Relaxed structures from a DFT study of N on As's site at the Ga core of the perfect 60° dislocation in GaAs (F-43m)

They can include metastable forms and reference structures, such as a clean host or a free molecule. Learned potentials proposed many of the starting structures, and made any amorphous part.

The defect in the dipole's cell (As287Ga288N), relaxed in r2SCAN:
576
Lattice="18.9511 -19.7375 -0.8986 22.6495 19.7375 0.508 0 0 16.0337" pbc="T T T"
As 24.824 -0.45 -0.24
As 22.968 -3.719 0.003
Ga 18.325 -2.877 -0.005
Ga 25.268 -2.903 0.002
Ga 23.152 -6.181 0.135
As 16.091 -3.752 0.084
N 29.655 -3.746 0.105
As 20.657 -16.859 0.213
Ga 23.035 -16.026 0.208
As 23.188 -13.561 0.236
Ga 25.549 -12.766 0.25
As 25.588 -10.281 0.227
Ga 20.916 -9.455 0.221
As 20.849 -6.996 0.16
As 27.893 -6.934 0.19
Ga 16.257 -6.192 0.222
Ga 30.071 -5.654 0.195
Ga 16.156 -16.012 0.274
As 16.282 -13.565 0.331
Ga 18.585 -12.734 0.268
As 18.614 -10.282 0.267
Ga 27.927 -9.435 0.265
Ga 14.062 -9.479 0.388
As 14.003 -7.057 0.392
Ga 11.643 -3.015 0.418
As 11.139 -0.64 0.389
As 11.778 -10.29 0.515
Ga 9.47 -6.37 0.623
Ga 33.606 -2.567 0.576
As 7.159 -7.056 0.729
As 9.47 -3.987 0.747
As 40.454 -0.432 0.671
As 33.626 -0.169 0.749
Ga 36.032 0.521 0.703
As 36.493 2.926 0.847
Ga 5.178 -2.858 0.88
Ga 32.131 3.965 1.015
Ga 34.439 7.042 0.965
As 5.72 -0.441 1.076
Ga 8.145 0.335 1.068
Ga 1.223 0.443 1.053
As 8.828 2.75 1.138
As 29.902 3.085 1.147
As 32.126 6.353 1.064
As 11.313 6.017 1.247
Ga 27.563 7.058 1.24
Ga 29.81 10.274 1.167
Ga 11.359 3.462 1.263
Ga 13.644 6.948 1.324
As 13.644 9.478 1.272
As 27.521 9.48 1.259
Ga 15.997 10.276 1.349
Ga 25.335 13.582 1.344
Ga 25.455 3.718 1.403
As 18.403 6.157 1.406
As 25.316 6.168 1.351
Ga 20.711 6.979 1.402
As 20.668 9.442 1.378
Ga 22.975 10.273 1.354
As 23.03 12.731 1.385
As 16.069 12.766 1.359
Ga 18.434 13.558 1.403
As 25.513 16.035 1.425
As 14.442 -0.538 1.542
As 16.249 2.844 1.46
As 23.213 2.85 1.498
Ga 18.553 3.69 1.488
As 18.664 16.024 1.472
Ga 21.035 16.868 1.474
Ga 28.926 -2.983 1.708
As 28.317 -0.465 1.665
As 21.36 -0.442 1.744
Ga 16.67 0.393 1.665
Ga 23.622 0.408 1.715
As 19.502 -3.716 2.024
As 26.542 -3.688 2.038
Ga 21.775 -2.885 1.984
Ga 30.284 0.845 1.987
Ga 14.927 -2.925 2.071
Ga 19.553 -16.02 2.228
Ga 22.038 -12.737 2.242
As 22.077 -10.275 2.228
Ga 24.404 -9.464 2.222
As 17.407 -7.012 2.228
As 24.346 -6.995 2.16
As 31.407 -6.762 2.205
Ga 19.683 -6.171 2.158
Ga 26.662 -6.157 2.168
As 17.218 -16.874 2.267
As 19.71 -13.564 2.265
As 29.111 -10.295 2.283
Ga 17.476 -9.458 2.278
Ga 15.18 -12.724 2.351
As 15.192 -10.292 2.378
Ga 12.864 -6.262 2.414
Ga 33.821 -6.137 2.438
As 12.746 -3.849 2.402
Ga 10.633 -9.522 2.542
As 10.608 -7.124 2.6
As 34.153 -3.657 2.623
Ga 36.575 -2.845 2.618
As 37.02 -0.408 2.705
Ga 39.397 0.431 2.692
Ga 6.073 -6.212 2.757
Ga 8.462 -3.094 2.793
Ga 32.567 0.743 2.816
As 6.162 -3.78 2.859
Ga 35.463 3.8 2.879
As 33.17 3.096 2.991
As 35.537 6.219 2.95
As 9.054 -0.726 3.094
As 2.289 -0.417 3.052
Ga 4.666 0.438 3.079
As 5.215 2.866 3.109
Ga 7.662 3.628 3.138
Ga 30.991 7.109 3.093
As 30.96 9.51 3.149
Ga 28.763 3.88 3.169
As 7.762 6.121 3.159
As 28.717 6.291 3.227
Ga 10.14 6.911 3.229
Ga 12.46 10.411 3.22
As 12.667 2.715 3.305
As 14.873 6.141 3.35
As 24.114 9.443 3.35
Ga 26.394 10.295 3.28
As 26.426 12.732 3.332
Ga 13.143 0.241 3.423
As 26.616 2.852 3.397
Ga 14.985 3.651 3.42
As 21.883 6.154 3.41
Ga 17.204 6.974 3.396
Ga 24.165 6.991 3.359
As 17.175 9.452 3.363
Ga 19.507 10.261 3.383
As 19.576 12.729 3.405
Ga 21.908 13.56 3.401
Ga 24.451 16.887 3.447
As 19.765 2.859 3.517
Ga 22.042 3.696 3.486
As 22.118 16.019 3.472
As 17.896 -0.44 3.717
Ga 20.158 0.411 3.708
Ga 27.092 0.416 3.658
As 24.838 -0.447 3.758
As 23.001 -3.714 4.015
As 30.335 -3.442 4.046
Ga 18.326 -2.875 4.007
Ga 25.31 -2.883 4.011
Ga 23.16 -6.176 4.149
As 16.092 -3.75 4.095
As 20.659 -16.858 4.224
Ga 23.037 -16.023 4.218
As 23.192 -13.556 4.245
As 25.602 -10.271 4.235
Ga 20.918 -9.453 4.231
As 20.855 -6.993 4.172
As 27.952 -6.908 4.193
Ga 16.259 -6.19 4.233
Ga 16.132 -16.03 4.283
As 16.275 -13.578 4.34
Ga 25.555 -12.76 4.258
Ga 18.58 -12.739 4.277
As 18.615 -10.285 4.277
Ga 27.946 -9.422 4.27
Ga 30.311 -5.974 4.253
Ga 14.064 -9.476 4.398
As 14.004 -7.055 4.401
Ga 11.643 -3.014 4.427
As 11.139 -0.639 4.398
As 11.78 -10.285 4.525
Ga 32.839 -2.724 4.515
Ga 9.47 -6.37 4.632
As 7.159 -7.055 4.737
As 40.457 -0.434 4.687
Ga 35.93 0.455 4.713
As 9.47 -3.987 4.755
As 33.512 -0.314 4.757
Ga 5.178 -2.858 4.889
As 36.468 2.876 4.856
Ga 32.139 3.976 5.03
Ga 34.442 7.049 4.977
As 5.72 -0.442 5.085
Ga 8.145 0.334 5.076
Ga 1.224 0.444 5.065
As 8.828 2.75 5.147
As 32.13 6.362 5.076
As 29.909 3.107 5.16
Ga 27.563 7.06 5.248
Ga 29.81 10.274 5.176
Ga 11.359 3.464 5.271
As 11.313 6.018 5.253
Ga 13.641 6.959 5.321
As 13.635 9.492 5.255
As 27.521 9.481 5.268
Ga 25.463 3.702 5.401
As 18.402 6.157 5.414
As 25.321 6.156 5.353
Ga 20.712 6.978 5.41
As 20.668 9.441 5.387
Ga 15.989 10.283 5.356
Ga 22.975 10.27 5.362
As 23.03 12.729 5.396
As 16.049 12.771 5.359
Ga 18.421 13.553 5.408
Ga 25.335 13.581 5.354
As 25.513 16.034 5.436
As 16.249 2.845 5.467
As 23.216 2.85 5.505
Ga 18.554 3.69 5.496
As 18.678 16.015 5.514
Ga 21.041 16.865 5.497
As 14.444 -0.537 5.55
As 21.371 -0.442 5.75
Ga 16.672 0.395 5.673
Ga 23.635 0.412 5.725
As 28.287 -0.37 5.76
As 19.512 -3.713 6.032
Ga 21.79 -2.884 5.99
Ga 28.965 -2.779 6.038
As 26.61 -3.66 6.05
Ga 14.926 -2.923 6.08
Ga 30.275 0.898 6.072
Ga 19.545 -16.021 6.234
Ga 22.041 -12.732 6.249
As 22.088 -10.267 6.236
Ga 24.418 -9.451 6.229
As 17.41 -7.011 6.237
As 24.382 -6.976 6.163
Ga 19.687 -6.168 6.168
Ga 26.713 -6.139 6.177
As 17.208 -16.881 6.273
As 19.711 -13.563 6.273
As 29.112 -10.306 6.294
Ga 17.477 -9.457 6.286
As 31.464 -6.874 6.304
Ga 15.18 -12.726 6.359
As 15.194 -10.292 6.387
Ga 12.863 -6.261 6.422
As 12.745 -3.848 6.41
Ga 33.84 -6.117 6.464
As 34.007 -3.631 6.518
Ga 10.634 -9.52 6.552
As 10.608 -7.122 6.609
Ga 36.45 -2.856 6.589
As 36.982 -0.429 6.703
Ga 39.367 0.424 6.693
Ga 6.073 -6.213 6.767
Ga 8.463 -3.095 6.801
Ga 32.573 0.732 6.807
As 6.163 -3.781 6.867
Ga 35.466 3.793 6.88
As 33.176 3.087 6.998
As 35.539 6.215 6.958
As 9.055 -0.727 7.102
As 2.288 -0.418 7.063
Ga 4.665 0.437 7.089
As 5.214 2.865 7.118
Ga 7.66 3.626 7.146
Ga 30.992 7.114 7.104
Ga 28.764 3.895 7.182
As 7.761 6.118 7.168
As 28.717 6.302 7.24
Ga 10.137 6.903 7.238
As 30.961 9.514 7.16
As 12.666 2.715 7.313
Ga 12.48 10.336 7.259
Ga 26.393 10.292 7.29
As 26.426 12.73 7.341
Ga 13.142 0.242 7.431
As 26.605 2.895 7.427
Ga 14.983 3.654 7.424
As 14.869 6.144 7.352
As 21.883 6.153 7.419
Ga 17.201 6.975 7.403
Ga 24.168 6.983 7.365
As 24.114 9.437 7.356
As 17.17 9.454 7.369
Ga 19.504 10.262 7.391
As 19.567 12.729 7.413
Ga 21.902 13.557 7.409
As 19.767 2.859 7.525
Ga 22.045 3.696 7.496
As 22.119 16.015 7.49
Ga 24.451 16.886 7.46
As 17.899 -0.437 7.724
Ga 20.164 0.412 7.715
Ga 27.052 0.479 7.724
As 24.828 -0.441 7.781
As 23.018 -3.709 8.021
Ga 18.328 -2.874 8.011
Ga 25.332 -2.876 8.018
As 16.093 -3.749 8.101
As 20.652 -16.86 8.23
Ga 23.033 -16.024 8.225
As 25.603 -10.27 8.244
Ga 20.922 -9.45 8.238
As 20.867 -6.989 8.176
As 27.95 -6.915 8.215
Ga 16.257 -6.19 8.239
Ga 23.176 -6.172 8.152
As 30.33 -3.429 8.207
Ga 16.129 -16.033 8.29
As 16.276 -13.579 8.348
As 23.191 -13.556 8.253
Ga 25.554 -12.761 8.266
Ga 18.58 -12.739 8.285
As 18.618 -10.283 8.284
Ga 27.949 -9.432 8.281
Ga 30.292 -5.982 8.28
Ga 14.062 -9.477 8.405
As 14.003 -7.056 8.408
Ga 11.642 -3.013 8.435
As 11.139 -0.637 8.406
As 11.78 -10.288 8.532
Ga 32.865 -2.743 8.524
Ga 9.47 -6.369 8.641
As 7.159 -7.055 8.747
As 40.437 -0.437 8.688
Ga 35.92 0.448 8.717
As 9.47 -3.987 8.764
As 33.512 -0.322 8.76
Ga 5.181 -2.859 8.898
As 36.467 2.87 8.862
Ga 32.137 3.967 9.033
Ga 34.441 7.044 8.983
As 5.723 -0.443 9.093
Ga 8.147 0.333 9.085
Ga 1.211 0.442 9.069
As 32.129 6.355 9.083
As 8.828 2.748 9.155
As 29.905 3.101 9.169
Ga 29.81 10.275 9.186
Ga 11.358 3.461 9.28
As 11.313 6.013 9.263
Ga 13.647 6.938 9.34
Ga 27.562 7.06 9.264
As 13.648 9.459 9.288
As 27.521 9.482 9.28
Ga 25.455 3.718 9.434
As 18.399 6.159 9.422
As 25.317 6.167 9.371
Ga 20.709 6.979 9.418
As 20.665 9.441 9.395
Ga 15.993 10.281 9.366
Ga 22.973 10.268 9.368
As 23.027 12.726 9.402
As 16.055 12.772 9.376
Ga 18.417 13.559 9.42
Ga 25.332 13.579 9.362
As 25.518 16.031 9.444
As 16.246 2.85 9.475
As 23.213 2.851 9.519
Ga 18.552 3.692 9.503
As 18.617 16.025 9.489
Ga 20.999 16.864 9.492
As 14.443 -0.536 9.557
Ga 16.67 0.397 9.679
Ga 23.629 0.413 9.748
As 21.366 -0.441 9.762
As 28.276 -0.367 9.801
As 19.511 -3.713 10.034
Ga 21.789 -2.884 9.993
As 26.598 -3.663 10.079
Ga 14.926 -2.923 10.086
Ga 30.271 0.893 10.089
Ga 19.544 -16.021 10.242
As 22.087 -10.267 10.244
Ga 24.417 -9.452 10.238
As 17.409 -7.012 10.241
As 24.38 -6.977 10.173
Ga 19.685 -6.169 10.169
Ga 26.711 -6.142 10.202
Ga 28.941 -2.772 10.182
As 17.207 -16.881 10.281
As 19.71 -13.563 10.281
Ga 22.04 -12.733 10.258
As 29.111 -10.308 10.308
Ga 17.476 -9.458 10.292
As 31.463 -6.878 10.317
Ga 15.179 -12.727 10.365
As 15.192 -10.294 10.393
Ga 12.863 -6.262 10.43
As 12.745 -3.848 10.418
Ga 33.838 -6.115 10.477
Ga 10.632 -9.522 10.559
As 10.607 -7.124 10.617
As 33.996 -3.628 10.553
Ga 36.441 -2.856 10.599
As 36.979 -0.429 10.711
Ga 39.365 0.423 10.7
Ga 6.073 -6.212 10.775
Ga 8.464 -3.094 10.811
Ga 32.574 0.73 10.801
As 6.164 -3.781 10.877
Ga 35.465 3.792 10.883
As 33.176 3.083 11.004
As 35.537 6.213 10.965
As 9.055 -0.727 11.111
As 2.287 -0.419 11.064
Ga 4.664 0.436 11.093
As 5.213 2.865 11.124
Ga 30.991 7.107 11.111
Ga 7.659 3.625 11.153
Ga 28.759 3.88 11.197
As 7.76 6.117 11.176
Ga 10.137 6.901 11.247
As 30.96 9.509 11.167
As 12.667 2.715 11.322
As 28.717 6.29 11.251
Ga 12.478 10.332 11.274
Ga 26.393 10.295 11.299
As 26.426 12.731 11.349
Ga 13.143 0.242 11.439
As 26.603 2.874 11.447
Ga 14.983 3.654 11.44
As 14.869 6.146 11.376
As 21.88 6.154 11.427
Ga 17.201 6.976 11.414
Ga 24.161 6.995 11.376
As 24.112 9.445 11.366
As 17.169 9.455 11.383
Ga 19.503 10.264 11.4
As 19.565 12.731 11.422
Ga 21.9 13.557 11.416
As 19.762 2.859 11.532
Ga 22.039 3.697 11.507
As 22.11 16.016 11.478
Ga 24.446 16.886 11.459
As 17.892 -0.44 11.731
Ga 20.155 0.411 11.723
As 24.828 -0.442 11.8
Ga 27.073 0.446 11.794
As 22.996 -3.714 12.028
Ga 18.324 -2.876 12.015
Ga 25.302 -2.88 12.031
As 16.09 -3.751 12.107
As 20.657 -16.859 12.236
Ga 23.036 -16.024 12.232
Ga 20.917 -9.454 12.244
As 20.852 -6.994 12.181
As 27.946 -6.913 12.236
Ga 16.257 -6.192 12.246
Ga 23.156 -6.177 12.153
Ga 16.131 -16.032 12.298
As 23.191 -13.557 12.26
Ga 25.554 -12.762 12.274
Ga 18.579 -12.74 12.292
As 18.614 -10.286 12.291
As 25.6 -10.273 12.252
Ga 27.943 -9.426 12.291
Ga 30.304 -5.985 12.297
As 16.274 -13.579 12.355
Ga 14.06 -9.48 12.412
As 14.002 -7.058 12.416
As 30.3 -3.448 12.353
Ga 11.643 -3.014 12.444
As 11.14 -0.638 12.414
As 11.777 -10.292 12.539
Ga 32.829 -2.717 12.544
Ga 9.47 -6.37 12.649
As 40.453 -0.436 12.688
Ga 35.929 0.453 12.726
As 7.159 -7.055 12.754
As 9.471 -3.987 12.773
As 33.511 -0.313 12.766
Ga 5.177 -2.858 12.904
As 36.466 2.875 12.869
Ga 32.128 3.952 13.038
Ga 34.435 7.04 12.989
As 5.72 -0.442 13.1
Ga 8.145 0.334 13.093
Ga 1.222 0.443 13.074
As 32.124 6.343 13.09
As 8.828 2.749 13.163
As 29.905 3.053 13.175
Ga 29.81 10.274 13.193
Ga 11.359 3.462 13.289
As 11.313 6.017 13.273
Ga 27.561 7.06 13.269
As 13.633 9.493 13.322
As 27.521 9.482 13.287
Ga 25.447 3.728 13.43
As 18.402 6.157 13.43
As 25.312 6.174 13.376
Ga 13.641 6.957 13.359
Ga 20.71 6.979 13.427
As 20.667 9.442 13.403
Ga 15.989 10.286 13.38
Ga 22.973 10.272 13.378
As 23.029 12.73 13.409
As 16.044 12.777 13.395
Ga 18.416 13.555 13.433
Ga 25.334 13.582 13.369
As 25.512 16.035 13.448
As 16.248 2.845 13.485
As 23.209 2.85 13.525
Ga 18.553 3.69 13.513
As 18.65 16.02 13.476
Ga 21.025 16.865 13.493
As 14.442 -0.538 13.567
Ga 16.67 0.393 13.689
As 28.299 -0.513 13.843
As 21.355 -0.442 13.768
Ga 23.616 0.408 13.757
As 19.499 -3.717 14.042
Ga 21.772 -2.885 13.999
As 26.538 -3.693 14.08
Ga 14.927 -2.925 14.095
Ga 30.235 0.839 14.128
Ga 19.551 -16.021 14.249
Ga 24.402 -9.468 14.245
As 24.337 -7.001 14.173
Ga 19.682 -6.171 14.179
Ga 26.649 -6.163 14.206
As 17.216 -16.874 14.288
As 19.709 -13.565 14.289
Ga 22.037 -12.739 14.265
As 22.075 -10.277 14.251
As 29.106 -10.3 14.318
Ga 17.475 -9.458 14.3
As 17.406 -7.013 14.25
Ga 15.179 -12.726 14.373
As 15.191 -10.293 14.402
As 31.408 -6.772 14.394
Ga 12.863 -6.263 14.438
As 12.746 -3.85 14.426
Ga 33.825 -6.126 14.508
As 34.076 -3.633 14.508
Ga 28.939 -3.074 14.463
Ga 10.633 -9.523 14.567
As 10.608 -7.125 14.625
Ga 36.538 -2.842 14.593
As 37.017 -0.41 14.712
Ga 39.396 0.43 14.703
Ga 6.073 -6.212 14.783
Ga 8.462 -3.094 14.818
Ga 32.568 0.735 14.794
As 6.162 -3.78 14.883
Ga 35.463 3.797 14.887
As 33.173 3.088 15.014
As 35.536 6.217 14.972
As 9.054 -0.727 15.119
As 2.288 -0.416 15.074
Ga 4.665 0.437 15.103
As 5.214 2.866 15.133
Ga 30.99 7.107 15.116
Ga 7.661 3.627 15.161
Ga 28.763 3.876 15.188
As 7.761 6.12 15.185
As 30.96 9.509 15.174
As 12.667 2.714 15.331
As 28.718 6.288 15.252
Ga 10.139 6.907 15.256
Ga 26.393 10.296 15.307
Ga 12.454 10.395 15.312
Ga 13.143 0.241 15.448
As 26.597 2.891 15.435
Ga 14.984 3.65 15.446
As 14.873 6.141 15.379
As 21.881 6.155 15.436
Ga 17.204 6.973 15.421
Ga 24.162 6.994 15.386
As 24.112 9.445 15.375
As 17.175 9.452 15.387
Ga 19.507 10.262 15.408
As 19.574 12.73 15.428
As 26.426 12.733 15.357
Ga 21.907 13.56 15.424
As 19.763 2.859 15.542
Ga 22.04 3.697 15.514
As 22.117 16.019 15.489
Ga 24.45 16.888 15.468
As 17.892 -0.441 15.742
Ga 20.154 0.41 15.733
Ga 27.056 0.473 15.712
